Calculated properties

CsKNaH<sub>2</sub>F [I4mm] by LDA (remark: doubtful: the cell and its end members may not have kept one structure) => ΔH<sub>mix</sub> relative to CsNa<sub>2</sub>H<sub>2</sub>F (Immm) and CsK<sub>2</sub>H<sub>2</sub>F (Immm) 13.54 meV atom⁻¹